Simulation summary

Within BEEF-vdW, the tetragonal Ti₂Co(1 0 0) surface (space group I4/mmm) (11.8 Å thick film) is found to have a net moment of 0.2 μB/atom. Within DFT-PBEsol, the tetragonal ScNbCo₂(1 1 0) surface (space group P4/mmm) (8.6 Å thick film) is found to have a net moment of 0.0 μB/atom. rhombohedral MgCr₅Te₆Se₂ (space group R3m) was studied in DFT-PBEsol, where its net moment equals 1.1 μB/atom. Within DFT-PBEsol, the orthorhombic Ti₆TaCo₅(0 0 1) surface (space group Immm) (12.6 Å thick film) is found to have a net moment of 0.0 μB/atom. The (10-11) surface of Ti2Pd2Sn (space group R-3m) (11.1 Å film) was studied in DFT-r2SCAN, where its net moment equals 0.5 μB/atom. tetragonal RhCuNi₂Pd₂ (space group I4mm) was studied in DFT-PBEsol, where its net moment equals 0.2 μB/atom. rhombohedral AgCrTe₂ (space group R-3m) was studied in r2SCAN+rVV10, where its net moment equals 0.8 μB/atom. the monoclinic SbVO₄(0 0 1) surface (space group P2₁/c) (7.7 Å thick film) was studied in DFT-PBEsol (remark: not the ground state), where its net moment equals 0.1 μB/atom. tetragonal Pt₄NiPd₅Cu₂ (space group I4/mmm) was studied in DFT-PBEsol, where its net moment equals 0.2 μB/atom. the rhombohedral AuCrTe₂(11-20) surface (space group R-3m) (5.9 Å thick film) was studied in r2SCAN+rVV10, where its net moment equals 0.8 μB/atom. the cubic MnRhTe(1 1 0) surface (space group F-43m) (4.3 Å thick film) was studied in WC, where its net moment equals 1.3 μB/atom. the tetragonal Mn₂Hg₅(1 0 0) surface (space group P4/mbm) (9.7 Å thick film) was studied in HSEsol, where its net moment equals 1.3 μB/atom. Within DFT-HSE06, orthorhombic Mn₂CoAl₂B₂ (space group Cmmm) (remark: doubtful: the run may have ended in a false, metastable or unconverged electronic or spin state) is found to have a net moment of 0.2 μB/atom. Within DFT (LDA), the tetragonal Fe₂Pd₃Au(1 1 0) surface (space group P4/mmm) (3.9 Å thick film) is found to have a net moment of 1.2 μB/atom. the tetragonal Co₂Pt₃Cu(1 0 1) surface (space group P4/mmm) (5.2 Å thick film) was studied in DFT-PBEsol, where its net moment equals 0.8 μB/atom. the tetragonal TbScGe(0 0 1) surface (space group I4/mmm) (7.7 Å thick film) was studied in HSE12s, where its net moment equals 2.3 μB/atom. orthorhombic MnV₂Co₆Ge₃ (space group Immm) was studied in DFT-r2SCAN, where its net moment equals 0.9 μB/atom. monoclinic Sc₄MnCrCo₆ (space group C2/m) was studied in DFT-r2SCAN, where its net moment equals 0.7 μB/atom. The (100) surface of TlCuBiCl6 (space group C2) (10.4 Å film) was studied in DFT-r2SCAN, where its net moment equals 0.1 μB/atom. TiMn2Al (space group Fm-3m) was studied in DFT (LDA), where its net moment equals 0.7 μB/atom. the double perovskite La₂NiRuO₆(0 1 0) surface (8.5 Å thick film) was studied in HISS, where its net moment equals 0.4 μB/atom. Within DFT-HSE06, the (100) surface of MgMnP (space group P4/nmm) (9.3 Å film) is found to have a net moment of 1.3 μB/atom. the orthorhombic Mn₂Pt₆Ni(0 0 1) surface (space group Fmmm) (11.6 Å thick film) was studied in SOGGA (remark: not the ground state), where its net moment equals 0.9 μB/atom. Within DFT-HSE06, the monoclinic SrVO₃(0 1 0) surface (space group P2₁/m) (5.9 Å thick film) is found to have a net moment of 0.2 μB/atom.